First-principles data

* monoclinic Hg₄TeSO₈ [P2]: GGA-PBEsol (remark: doubtful: it includes the strain energy of another functional's geometry) excess enthalpy over a mechanical mixture of P2/c Hg₂SO₄ and P2/c Hg₂TeO₄ 9.470 meV/atom